| Crystal | System | Method | Remark | Height of the +2/0 charge-state transition level above the valence band maximum of monoclinic HfO₂ [eV] |
|---|---|---|---|---|
| an O vacancy near the interface of monoclinic HfO2(001) on amorphous SiO2 | 4.8 Å into the amorphous SiO2 from interface 1, at a site bonded to 2 Si | TASK | one site in one model; the same calculation in HSE06 missed its lab check | 0.96 |